Calculated properties

PBE+D3(BJ) gives InBNP (Cm) a mean distance from the P site to its 2 nearest neighbours of 1.790 Å.
PBEsol gives CdSnGe₂P₄ (Cm) a mean distance from the P site to its 2 nearest neighbours of 2.353 Å.